The (11-20) surface plane of GaTi2As3 in P-6m2 (d_slab = 3.6 Å) was studied in PBE, where its density of states within about 0.2 eV of the Fermi energy equals 1.033 states/eV per atom.
The (11-20) surface plane of ZnCuSe2 in R3m (d_slab = 5.9 Å) was studied in r²SCAN+D3(BJ), where its density of states within about 0.2 eV of the Fermi energy equals 0.905 states/eV per atom.
The (010) surface plane of FeCo in Cmme (d_slab = 7.9 Å) was studied in PBE, where its density of states within about 0.2 eV of the Fermi energy equals 1.155 states/eV per atom, its spin polarisation in the vicinity of the Fermi level equals -65.59 % and its maximum local spin moment equals 2.635 Bohr magnetons.
Within PBE, the (110) surface plane of Re2Ta in I4/mmm (d_slab = 6.7 Å) is found to have a density of states within about 0.2 eV of the Fermi energy of 0.927 states/eV per atom.
The (110) surface plane of Al3InCu2 in Fmm2 (d_slab = 8.6 Å) was studied in WC (remark: doubtful), where its density of states within about 0.2 eV of the Fermi energy equals 0.311 states/eV per atom.
The (110) surface plane of Pd (d_slab = 6.9 Å) was studied in LDA (remark: doubtful: the average over energy may be far from the value at the Fermi level itself, and can even change the other way), where its density of states within about 0.2 eV of the Fermi energy equals 2.188 states/eV per atom.
The (100) surface plane of SnAg3 in Pmmn (d_slab = 4.7 Å) was studied in r²SCAN+D3(BJ), where its density of states within about 0.2 eV of the Fermi energy equals 0.460 states/eV per atom.
The (10-10) surface plane of C14 Os2Zr (d_slab = 9.0 Å) was studied in PBEsol, where its density of states within about 0.2 eV of the Fermi energy equals 1.155 states/eV per atom.
The (100) surface of ThRh2Si2 in I4/mmm (6.1 Å film) was studied in PBEsol, where its density of states within about 0.2 eV of the Fermi energy equals 0.826 states/eV per atom.
A 2D sheet of TiHf2Se6 in R-3 (2-layer slab) was studied in optB86b-vdW (remark: doubtful), where its density of states within about 0.2 eV of the Fermi energy equals 0.109 states/eV per atom.
Within PBEsol, the (111) surface plane of fluorite-type CoSi2 in Fm-3m (d_slab = 9.2 Å) is found to have a density of states within about 0.2 eV of the Fermi energy of 0.729 states/eV per atom.
AlCuNi in Imm2 was studied in LDA, where its density of states within about 0.2 eV of the Fermi energy equals 0.478 states/eV per atom and its average Fermi velocity equals 6.237 10⁵ m/s.
Within PBEsol, the (100) surface plane of WVN2 in Imm2 (d_slab = 4.2 Å) is found to have a density of states within about 0.2 eV of the Fermi energy of 0.895 states/eV per atom.
The (0001) surface plane of hcp Ag in P63/mmc (d_slab = 9.5 Å) was studied in r2SCAN, where its density of states within about 0.2 eV of the Fermi energy equals 0.287 states/eV per atom.
Within LDA, the (001) surface plane of FeSi-type SnRh (d_slab = 10.2 Å) is found to have a density of states within about 0.2 eV of the Fermi energy of 0.529 states/eV per atom.
The (110) surface plane of Ga4Pt in Ccce (d_slab = 7.6 Å) was studied in PBEsol (remark: doubtful), where its density of states within about 0.2 eV of the Fermi energy equals 0.398 states/eV per atom.